DFT results

Pb₄Si₄C₅Ge₃ [Pm] was studied in DFT-r2SCAN, where its mean distance from Pb to its 2 nearest neighbours equals 2.305 Å.